First-principles data

HSE06 hybrid DFT predicts that a (100)-oriented SnInCu₂ surface (Pmmn) (8.1-Å-thick slab) has a vacuum work function of 4.42 eV.

r2SCAN meta-GGA gives a Ta atom occupying a Ce lattice site in a sheet of CeH₂P₂O₆ (1/4 substitution) a vacuum work function of 5.15 eV.

r2SCAN+rVV10 gives a neutral vanadium-on-Cr antisite in AlCr₄V (F-43m) (24-atom supercell, elemental reference states) a formation energy E_f of -0.19 eV.

HSE06 hybrid DFT predicts that a (010)-oriented NbTi₅ surface (Amm2) (4.9-Å-thick slab) has a computed bandgap of 0.00 eV.

evGW0@r2SCAN gives H₂Cd₂O₃ (P-3m1) a computed minimum vertical band gap of 2.309 eV.

DFT (PBEsol) gives the (110) surface of KTlSe3 (Cmc21) (12.0 Å film) an ionization potential (IP) of 4.67 eV.

HSE06 hybrid DFT predicts that the (100) surface of V5Mo7 (C2/m) (12.9 Å film) (remark: doubtful) has an electronic DOS in a window of about ±0.2 eV centered on the Fermi energy of 0.605 states/eV per atom.

SevenNet-0+D3(BJ) (machine-learned potential) gives a (010)-oriented CaSrO₄ surface (C2/m) (7.1-Å-thick slab) a surface energy per unit area of 0.73 J/m^2.

HSE06 hybrid DFT predicts that an Al atom occupying a Zn lattice site (site 2 of 3) in Zn₃Mg₃S₄Se₂ (P3m1) (1/12 substitution) has a computed widest gap in the density of states around EF of 2.626 eV and a computed electronic gap between occupied and empty levels of 0.000 eV.

OFR2 gives a Sn atom occupying a Co lattice site (12-fold site) in Al₅Co₂ (P6₃/mmc) (1/8 substitution) (remark: doubtful: it includes the strain energy of another functional's geometry) a substitution energy E_sub of 4.17 eV.

EAM (force field) predicts that Ni₄Co₂Zr (I4/mmm) has a K0 of 164 GPa.

rev-vdW-DF2 predicts that Pd₃PtTe₈ (C2/m) has a formation enthalpy of -0.31 eV/atom.

r2SCAN meta-GGA gives the (001) surface of Mg4CuIn (C2/c) (9.9 Å film) an avg. NN distance rNN of 2.668 Å, a z_max − z_min of the slab's atomic positions of 9.179 Å and a minimum nearest-neighbour distance of 2.440 Å.

r2SCAN meta-GGA predicts that a (110)-oriented Mn₅Nb₄Zr surface (P4/mmm) (4.3-Å-thick slab) (remark: doubtful) has a surface energy per unit area of 1.92 J/m^2.

DD-PBE0 predicts that a Mn atom occupying a Ge lattice site in monoclinic In₂Ge₂O₇ (1/6 substitution) has a computed widest gap in the density of states around EF of 3.733 eV, a computed electronic gap between occupied and empty levels of 3.733 eV, a net spin magnetization integrated over the cell of 3 μB and a highest spin magnetic moment among all atomic sites of 2.560 μB. Experiment gives undoped In2Ge2O7 (C2/m) a band gap of 4.43 eV.

BEEF-vdW predicts that a (100)-oriented NiBaGe surface (P4/nmm) (10.3-Å-thick slab) has a vacuum work function of 2.99 eV.

HSE03 predicts that a (10-10)-oriented Ga₄Cu₂NiSr surface (R-3m) (5.9-Å-thick slab) has an electronic DOS in a window of about ±0.2 eV centered on the Fermi energy of 0.328 states/eV per atom.

r2SCAN meta-GGA predicts that a (11-20)-oriented Sn₄NiPd₂ surface (R-3m) (10.5-Å-thick slab) has a vacuum work function of 4.55 eV.

DFT-LDA predicts that hexagonal MgB₂ has an electronic DOS in a window of about ±0.4 eV centered on the Fermi energy of 0.220 states/eV per atom.

DFT-LDA gives a (001)-oriented PdBa₂O₃ surface (Immm) (6.6-Å-thick slab) an electronic DOS in a window of about ±0.2 eV centered on the Fermi energy of 0.181 states/eV per atom.

r2SCAN meta-GGA predicts that a Si atom occupying a B lattice site (site 2 of 2) in HgB₄O₇ (Pmn2₁) (1/16 substitution) has a substitution energy E_sub of 0.13 eV.

DFT-LDA gives a neutral Cu self-interstitial in Cu₁₀MgSr (Pmmm) (24-atom supercell, elemental reference states) (remark: doubtful: it includes the strain energy of another functional's geometry) a formation energy E_f of -0.04 eV.

r2SCAN+rVV10 gives Sc₄Ge₂O (I4/mmm) a cell volume per atom of 17.9 Å³/atom.

r2SCAN+rVV10 predicts that PdNi4Cu4 (I4/mmm) has a cell volume per atom of 11.3 Å³/atom.